[RPBE] NbRuSr2O6 in C2/m (remark: doubtful: it includes the strain energy of another functional's geometry): ΔH_f = -2.45 eV/atom
[MACE-MPA-0 (machine-learned potential)] SnMg4SiO8 in F-43m: bulk modulus = 158 GPa